Computed values

| compound | symmetry | system | method | result |
|---|---|---|---|---|
| Ti4GaC3 MAX phase | - | - | r²SCAN+DMFT at 600 K with a fixed double counting, paramagnetic | gap in the paramagnetic DMFT spectral function 0.0 eV; DMFT quasiparticle mass enhancement m*/mb 1.10; DMFT local moment μ_loc (instantaneous) 1.5 μ_B; long-time local moment from DMFT 0.04 μ_B |
| orthorhombic TiIrSi | Pnma | - | r²SCAN+DMFT at 600 K with a fixed double counting, paramagnetic | gap in the paramagnetic DMFT spectral function 0.0 eV; DMFT quasiparticle mass enhancement m*/mb 1.15; γ per formula unit (DMFT) 6.1 mJ/(mol K²); largest equal-time local moment along one axis in DMFT 1.58 μ_B; DMFT long-time local moment along one axis in the paramagnetic state, maximum over sites 0.16 μ_B |
| hexagonal TiVGeC | P63mc | double counting: fixed, bands: pbesol, kelvin: 600 | PBEsol+DMFT at 600 K with a fixed double counting, paramagnetic | gap in the paramagnetic DMFT spectral function 0.0 eV; DMFT quasiparticle mass enhancement m*/mb 1.27; γ per formula unit (DMFT) 11.7 mJ/(mol K²); DMFT long-time local moment along one axis in the paramagnetic state, maximum over sites 0.28 μ_B; largest equal-time local moment along one axis in DMFT 1.82 μ_B |
| monoclinic Li3Ca2Ni3N3 | P2/m | double counting: following, bands: r2scan, kelvin: 600 | r²SCAN+DMFT at 600 K, paramagnetic | gap in the paramagnetic DMFT spectral function 0.0 eV |
| hexagonal Mn2AlC | P63/mmc | - | r²SCAN+DMFT at 600 K with a fixed double counting, paramagnetic | gap in the paramagnetic DMFT spectral function 0.0 eV; largest equal-time local moment along one axis in DMFT 2.24 μ_B |
| ZrTi2Bi | P42/mmc | double counting: fixed, bands: pbesol, kelvin: 600 | PBEsol+DMFT at 600 K with a fixed double counting, paramagnetic | gap in the paramagnetic DMFT spectral function 0.0 eV; DMFT quasiparticle mass enhancement m*/mb 1.34; γ per formula unit (DMFT) 24.7 mJ/(mol K²); DMFT long-time local moment along one axis in the paramagnetic state, maximum over sites 0.46 μ_B; largest equal-time local moment along one axis in DMFT 1.74 μ_B |
| Mn6Si2B | P-62m | - | PBEsol+DMFT at 600 K with a fixed double counting, paramagnetic | gap in the paramagnetic DMFT spectral function 0.0 eV; largest equal-time local moment along one axis in DMFT 2.93 μ_B; DMFT long-time local moment along one axis in the paramagnetic state, maximum over sites 2.50 μ_B |
| rhombohedral ScTi4N5 | R-3m | double counting: following, bands: r2scan, kelvin: 600 | r²SCAN+DMFT at 600 K, paramagnetic | gap in the paramagnetic DMFT spectral function 0.0 eV; DMFT quasiparticle mass enhancement m*/mb 1.17; γ per formula unit (DMFT) 10.5 mJ/(mol K²); long-time local moment from DMFT 0.09 μ_B; DMFT local moment μ_loc (instantaneous) 1.416 μ_B |